DFT results

ring-opening step cyclo[C(CH2CH3)(O)CCCCH]* -> CH3CH2C(C)(O)CHCC* on the Ru(10-15) surface
functional: harmonic transition-state theory on optB88-vdW//rev-vdW-DF2
remark: the same calculation in rev-vdW-DF2 missed its lab check on barriers; the barrier may be too low, as DFT didn't follow the whole path
log10 of the forward rate constant in s⁻¹ (200 °C): 10.5
log10 of the forward rate constant in s⁻¹ (300 °C): 11.0
log10 of the forward rate constant in s⁻¹ (400 °C): 11.4
log10 of the backward rate constant in s⁻¹ (300 °C): 1.8

PH* dissociation to H* and P* on the Ir(111) surface
functional: harmonic transition-state theory on optB88-vdW//rev-vdW-DF2
remark: the same calculation in rev-vdW-DF2 missed its lab check on barriers; the saddle is mainly another motion than the bond's breaking
log10 of the forward rate constant in s⁻¹ (200 °C): 9.2
log10 of the forward rate constant in s⁻¹ (300 °C): 9.9
log10 of the forward rate constant in s⁻¹ (400 °C): 10.4
log10 of the backward rate constant in s⁻¹ (300 °C, per site at unit coverages): 4.3

reaction Al(CH3CH(CH2)CH3)3* + Ti(N(CH3)2)2Cl2* → Al(CH3CH(CH2)CH3)3Cl* + Ti(N(CH3)2)2Cl* on Al-terminated γ-TiAl(110)
functional: harmonic transition-state theory on RPBE//rev-vdW-DF2
log10 of the forward rate constant in s⁻¹ (200 °C, per site at unit coverages): 10.5
log10 of the forward rate constant in s⁻¹ (300 °C, per site at unit coverages): 11.2
log10 of the forward rate constant in s⁻¹ (400 °C, per site at unit coverages): 11.6
log10 of the backward rate constant in s⁻¹ (300 °C, per site at unit coverages): 5.4

*CH3C(C)O → *CH2C(C)O + *H over Mo(321)
functional: harmonic transition-state theory on optB88-vdW//rev-vdW-DF2
remark: the same calculation in rev-vdW-DF2 missed its lab check on barriers
log10 of the forward rate constant in s⁻¹ (200 °C): 7.0
log10 of the forward rate constant in s⁻¹ (300 °C): 8.0
log10 of the forward rate constant in s⁻¹ (400 °C): 8.7
log10 of the backward rate constant in s⁻¹ (300 °C, per site at unit coverages): 6.2

*CCCHO → *CHCC + *O over Rh(211)
functional: harmonic transition-state theory on rev-vdW-DF2
remark: this method missed its lab check on barriers
log10 of the forward rate constant in s⁻¹ (200 °C): 2.3
log10 of the forward rate constant in s⁻¹ (300 °C): 4.1
log10 of the forward rate constant in s⁻¹ (400 °C): 5.4
log10 of the backward rate constant in s⁻¹ (300 °C, per site at unit coverages): 2.2

dissociation of adsorbed HCN into adsorbed CH and an adsorbed N atom on Si-terminated IrSi(011) (axes b < a < c)
functional: harmonic transition-state theory on rev-vdW-DF2
remark: this method missed its lab check on barriers; a much lower path may exist
log10 of the forward rate constant in s⁻¹ (200 °C): -11.3
log10 of the forward rate constant in s⁻¹ (300 °C): -7.1
log10 of the forward rate constant in s⁻¹ (400 °C): -4.1
log10 of the backward rate constant in s⁻¹ (300 °C, per site at unit coverages): 5.8
log10 of the reaction probability per collision from the gas (300 °C): -13.2

CH3NH2(a) → CH2NH2(a) + H(a) on CoAl(110)-Al/Co
functional: harmonic transition-state theory on r2SCAN+rVV10//rev-vdW-DF2
remark: the same calculation in rev-vdW-DF2 missed its lab check on barriers; the slab's lower magnetic state isn't used
log10 of the forward rate constant in s⁻¹ (200 °C): 6.2
log10 of the forward rate constant in s⁻¹ (300 °C): 7.3
log10 of the forward rate constant in s⁻¹ (400 °C): 8.1
log10 of the backward rate constant in s⁻¹ (300 °C, per site at unit coverages): 4.1
log10 of the reaction probability per collision from the gas (300 °C): 0.0

the reaction CH3CH2C* → CH3CHC* + H* on Si-terminated tetragonal MoSi2(112)
functional: harmonic transition-state theory on RPBE//rev-vdW-DF2
log10 of the forward rate constant in s⁻¹ (200 °C): 1.4
log10 of the forward rate constant in s⁻¹ (300 °C): 3.5
log10 of the forward rate constant in s⁻¹ (400 °C): 4.9

H atom transfer from adsorbed CH2CHCHCH to the Si-terminated C54-TiSi2(111) surface, leaving CHCHCHCH*
functional: harmonic transition-state theory on rev-vdW-DF2
remark: this method missed its lab check on barriers; the surface itself rearranges
log10 of the forward rate constant in s⁻¹ (200 °C): 3.9
log10 of the forward rate constant in s⁻¹ (300 °C): 5.5
log10 of the forward rate constant in s⁻¹ (400 °C): 6.7
log10 of the backward rate constant in s⁻¹ (300 °C, per site at unit coverages): 5.8

splitting of chemisorbed C2H2 into adsorbed CHC and a hydrogen adatom on Al-terminated θ-CuAl2(001)
functional: harmonic transition-state theory on optB88-vdW//rev-vdW-DF2
remark: the same calculation in rev-vdW-DF2 missed its lab check on barriers
log10 of the forward rate constant in s⁻¹ (200 °C): -1.2
log10 of the forward rate constant in s⁻¹ (300 °C): 1.4
log10 of the forward rate constant in s⁻¹ (400 °C): 3.2
log10 of the reaction probability per collision from the gas (300 °C): 0.0

reaction Ni(CH3CH(CH2)CH3)(tmeda)Cl* → Ni(tmeda)Cl* + CH3CH(CH2)CH3* on Al/Ni-terminated NiAl(110), tmeda: tetramethylethylenediamine
functional: harmonic transition-state theory on RPBE//rev-vdW-DF2
log10 of the forward rate constant in s⁻¹ (200 °C): -1.8
log10 of the forward rate constant in s⁻¹ (300 °C): 0.8
log10 of the forward rate constant in s⁻¹ (400 °C): 2.7
log10 of the backward rate constant in s⁻¹ (300 °C, per site at unit coverages): -3.3

*WO2Br2 → *WOBr2 + *O over W(110)
functional: harmonic transition-state theory on rev-vdW-DF2
remark: this method missed its lab check on barriers; a bond is so stretched that an adsorbate may be little more than its pieces; the barrier may be far too high, as the path may not begin at the reactant's lowest pose; no saddle, as the path falls straight to the products; further bonds break past the saddle
log10 of the forward rate constant in s⁻¹ (200 °C): 7.1
log10 of the forward rate constant in s⁻¹ (300 °C): 8.0
log10 of the forward rate constant in s⁻¹ (400 °C): 8.7

reaction Mo(OH)* → Mo* + OH* on Mo/N-terminated β-Mo2N(001)
functional: harmonic transition-state theory on optB88-vdW//rev-vdW-DF2
remark: the same calculation in rev-vdW-DF2 missed its lab check on barriers
log10 of the forward rate constant in s⁻¹ (200 °C): 2.2
log10 of the forward rate constant in s⁻¹ (300 °C): 3.9
log10 of the forward rate constant in s⁻¹ (400 °C): 5.0
log10 of the backward rate constant in s⁻¹ (300 °C, per site at unit coverages): 11.0